tetragonal NiRu4V3 (100) (I4/mmm, #139), 6.3-Å-thick slab
functional: DFT-r2SCAN
mean nearest-neighbor separation: 2.468 angstrom
film thickness (nucleus to nucleus): 4.426 angstrom
shortest interatomic contact: 2.423 angstrom

monoclinic In5Zn2Zr4 (P2/m, #10), Zn_i^0, 33 atoms/cell
functional: DFT-r2SCAN
greatest distance moved by any host atom: 0.321 angstrom

Rb2PdSe2 (Immm), (100) surface, 7.6 Å film
functional: TASK
electron affinity χ: 1.77 eV

cubic Cr4HfMo (F-43m, #216), Na_Hf, 1 out of 4
functional: DFT-HSE06
average DOS within approximately ±0.4 eV of the Fermi level: 0.478 states/eV per atom

monoclinic ordered Mg0.25Cd0.375Zn0.375S (Pm, #6), Cu_Mg (site 2 of 2), 1 out of 4
functional: N12
remark: doubtful: it includes the strain energy of another functional's geometry
ΔE_sub: 3.00 eV

tetragonal Al5Rh (I4/mcm, #140), Cd_Al (2-fold site), 1 out of 20
functional: DFT-r2SCAN
average DOS within approximately ±0.4 eV of the Fermi level: 0.328 states/eV per atom

α-strontium cyanamide (Pnma, #62), Ba_Sr, 1 out of 8
functional: DFT-PBEsol
ΔE_sub: 0.24 eV

tetragonal cesium hydrogen sulfide (I4/m, #87), Bi_S, 1 out of 8
functional: DFT-r2SCAN
lattice parameter a: 8.502 angstrom
c: 9.247 angstrom
average distance from the dopant site to its nearest neighbor: 1.826 angstrom
relative change in volume per atom: 5.828 %

rhombohedral HfTe6VZr (R3, #146)
functional: HISS
theoretical Eg: 0.00 eV

Rh4Co5 (I4/mmm)
functional: rMS-RPBEl
average DOS within approximately ±0.2 eV of the Fermi level: 1.058 states/eV per atom
spin polarization ratio near the Fermi energy: -12.55 %
largest atomic spin magnetic moment: 1.941 μB

rhombohedral Mg4Zn3 (R-3, #148)
functional: DFT-HSE06
average DOS within approximately ±0.4 eV of the Fermi level: 0.282 states/eV per atom

monoclinic Pt2Si2Zn (110) (C2/m, #12), 16.5-Å-thick slab
functional: DFT (LDA)
WF: 5.05 eV

rhombohedral Ba3O9W2 (R-3c, #167)
functional: r²SCANh
theoretical widest band gap in the vicinity of the Fermi level: 4.875 eV
theoretical energy of the lowest unoccupied state relative to the highest occupied state: 4.875 eV

monoclinic Ag2Au5 (001) (C2/c, #15), 3.7-Å-thick slab
functional: PET-MAD-S 1.6 (machine-learned potential)
E_surf: 1.01 J/m²

rhombohedral BiBr6InK2 (R3, #146), Sb_Bi, 1 out of 4
functional: PBE0-1/3
theoretical widest band gap in the vicinity of the Fermi level: 3.535 eV
theoretical energy of the lowest unoccupied state relative to the highest occupied state: 3.535 eV

orthorhombic PdTa4 (001) (Fmmm, #69), 11.1-Å-thick slab
functional: DFT-PBEsol
average DOS within approximately ±0.2 eV of the Fermi level: 0.929 states/eV per atom

anatase (titania), Ru_Ti, 1 out of 10
functional: DFT-r2SCAN
lattice parameter a: 3.803 angstrom
c: 9.516 angstrom
average nearest-neighbor distance at the 6-coordinate dopant site: 1.972 angstrom
relative change in volume per atom: 0.597 %

tetragonal Al4Ir5W (110) (P4/mmm, #123), 8.2-Å-thick slab
functional: BEEF-vdW
WF: 5.20 eV

MoP2 (Cmc21), Pd substituting for Mo, 1 in 12
functional: DFT-r2SCAN
lattice parameter a: 3.162 angstrom
b-axis length: 11.24 angstrom
c: 5.019 angstrom
average nearest-neighbor distance at the 7-coordinate dopant site: 2.555 angstrom
relative change in volume per atom: 0.742 %

hexagonal IrRu3 (11-20) (P-6m2, #187), 5.4-Å-thick slab
functional: DFT-r2SCAN
E_surf: 3.56 J/m²

MgOsO4 (Cmmm), (010) surface, 6.5 Å film
functional: DFT-r2SCAN
mean nearest-neighbor separation: 1.896 angstrom
film thickness (nucleus to nucleus): 5.984 angstrom
shortest interatomic contact: 1.832 angstrom

monoclinic ordered RbLiZnTe0.5S1.5 (C2, #5)
functional: MACE-MPA-0 (machine-learned potential)
aggregate shear-wave velocity VS: 1.869 km s⁻¹
Debye temperature from elastic wave velocities: 211.3 K

Ca2BiSbO6 (R-3), Sn substituting for Sb, 1 in 4
functional: vdW-DF-cx
remark: doubtful: it includes the strain energy of another functional's geometry
ΔE_sub: 0.46 eV

trigonal BLa2Pd6 (P-3m1, #164)
functional: r²SCAN+SOC
average DOS within approximately ±0.4 eV of the Fermi level: 0.324 states/eV per atom